Simulation summary

Br-Si(100)(2×1) with one Si-Br bond on each dimer atom, one impact of a neutral 50 eV Ar atom, impinging along the normal, aimed 0.1 Å from the highest Si, with the line 0.77 Å from an Br atom 2.1 Å over the top and 0.10 Å from an Si atom in the top level, surface at 0 K / RPBE on r2SCAN geometries (remark: not checked against measurements; not converged with the k-mesh; one trajectory, not a mean) / lasting energy change (of the relaxed slab and whatever left it, at rest, over the untouched slab and the free projectile) 12.34 eV